When the gas-phase reaction AlBr3 → AlBr2 + Br is calculated with a collision-limit estimate on CCSD(T)//PBE0-D3(BJ) with Lindemann falloff (remark: not checked against measurements), the common logarithm of an upper bound to k in s⁻¹ at 300 °C, N2 bath gas at 100 Pa is -23.4.

We ran a collision-limit estimate on ωB97M(2)//PBE0-D3(BJ) with Lindemann falloff on the gas-phase reaction Zn(C2H5)F → Zn(C2H5) + F (remark: not checked against measurements) and found that its common logarithm of an upper bound to k in s⁻¹ at 300 °C, N2 bath gas at 100 Pa is -31.5.

When the gas-phase reaction cyclo[CH(CH3)CH2CH2CH2CH2] → cyclo[C(CH3)CH2CH2CH2CH2] + H is calculated with a collision-limit estimate on ωB97M(2)//PBE0-D3(BJ) with Lindemann falloff (remark: not checked against measurements), the common logarithm of an upper bound to k in s⁻¹ at 300 °C, N2 bath gas at 100 Pa is -18.7.

We ran a collision-limit estimate on ωB97M(2)//PBE0-D3(BJ) with Lindemann falloff on the gas-phase reaction Ru(PhEt)(chd) → Ru(chd) + PhEt (PhEt: ethylbenzene, chd: 1,3-cyclohexadiene) (remark: not checked against measurements; far from the other functionals) and found that its common logarithm of an upper bound to k in s⁻¹ at 300 °C, N2 bath gas at 100 Pa is -12.7.

We ran a collision-limit estimate on PBE0-D3(BJ) with Lindemann falloff on the gas-phase reaction cyclo[CH2CH2CH2CH2CH2CH2CHCH] → cyclo[CH2CH2CH2CH2CH2CHCHCH] + H (remark: not checked against measurements) and found that its common logarithm of an upper bound to k in s⁻¹ at 300 °C, N2 bath gas at 100 Pa is -13.3.

When the gas-phase reaction CH3OH → CH3 + OH is calculated with a collision-limit estimate on r2SCAN-D4//PBE0-D3(BJ) with Lindemann falloff (remark: not checked against measurements), the common logarithm of an upper bound to k in s⁻¹ at 300 °C, N2 bath gas at 100 Pa is -17.9.

We ran a collision-limit estimate on CCSD(T)//PBE0-D3(BJ) with Lindemann falloff on the gas-phase reaction Al(CH3CH(CH2)CH3)Br2 → Al(CH3CHCH2)Br2 + CH3 (remark: not checked against measurements) and found that its common logarithm of an upper bound to k in s⁻¹ at 300 °C, N2 bath gas at 100 Pa is -11.0.

When the gas-phase reaction Mo(CH2CHCH2)4 → Mo(CH2CHCH2)3 + CH2CHCH2 is calculated with a collision-limit estimate on PBE0-D3(BJ) with Lindemann falloff (remark: not checked against measurements), the common logarithm of an upper bound to k in s⁻¹ at 300 °C, N2 bath gas at 100 Pa is 5.1.

When the gas-phase reaction cyclo[CH(CH3)CH2CH2CH2CH2CH2] → cyclo[CH2CH2CH2CH2CH2CH] + CH3 is calculated with a collision-limit estimate on PBE0-D3(BJ) with Lindemann falloff (remark: not checked against measurements), the common logarithm of an upper bound to k in s⁻¹ at 300 °C, N2 bath gas at 100 Pa is -13.3.

When the gas-phase reaction SiHBr3 → SiHBr2 + Br is calculated with a collision-limit estimate on r2SCAN-D4//PBE0-D3(BJ) with Lindemann falloff (remark: not checked against measurements), the common logarithm of an upper bound to k in s⁻¹ at 300 °C, N2 bath gas at 100 Pa is -17.8.

We ran a collision-limit estimate on r2SCAN-D4//PBE0-D3(BJ) with Lindemann falloff on the gas-phase reaction Al(C2H5)2(acac) → Al(C2H5)(acac) + C2H5 (acac: acetylacetonate) (remark: not checked against measurements) and found that its common logarithm of an upper bound to k in s⁻¹ at 300 °C, N2 bath gas at 100 Pa is -5.5.

When the gas-phase reaction CoCp2 → CoCp + Cp is calculated with a collision-limit estimate on PBE0-D3(BJ) with Lindemann falloff (remark: not checked against measurements; a ground state's spin is unsure), the common logarithm of an upper bound to k in s⁻¹ at 300 °C, N2 bath gas at 100 Pa is -11.4.